DFT results

At the GGA-PBE level, NbTaK2O6 (R3m) shows a cell volume per atom of 13 A^3/atom.
At the r2SCAN meta-GGA level, a nanosheet of plumbous bromide (two layers, turned 180°, Br over Pb) shows an E_vac − E_CBM of 4.1 eV.